Sr3SmRhO6 (R-3c), at 300 K by r2SCAN → phonon frequency below which 50% of the heat is carried for a grain size of 100 nm 80 cm^-1, phonon frequency below which 90% of the heat is carried for a grain size of 100 nm 201 cm^-1
CuGa2AsS2 (I-4m2), at a temperature of 300 K by r2SCAN → phonon frequency below which 50% of the heat is carried for a grain size of 100 nm 65 cm^-1, phonon frequency below which 90% of the heat is carried for a grain size of 100 nm 126 cm^-1